Simulation summary

| crystal | space group | system | functional | remark | result | experimental value |
|---|---|---|---|---|---|---|
| hexagonal Zn4AuY | #191 | - | PBE | - | C33 108.0 GPa; C44 17.71 GPa; ν_H 0.350 | - |
| SiC | P63/mmc | - | PBE | doubtful: it includes the strain energy of another functional's geometry | formation enthalpy 0.52 eV/atom | SiC (cubic, beta, F-43m): formation enthalpy -65.3 kJ/mol (298.15 K) |
| trigonal Tl3As5O9 | #157 | nanosheet, layer number N = 1 | rev-vdW-DF2 | - | cleavage energy E_cl 0.81 J m⁻² | - |
| MnWSi2 | Amm2 | (010) surface, 6.0 Å film | PBEsol | doubtful | DOS near E_F (about ±0.2 eV) 1.323 states/eV per atom | - |